Computed values

crystal  space group  system  functional  volume per atom [Å^3/atom]
TeSO6  R-3  P = 1.5 GPa  TPSS  9.7
Cd5Se2Te3  R3m  -  Stillinger-Weber (force field)  31.4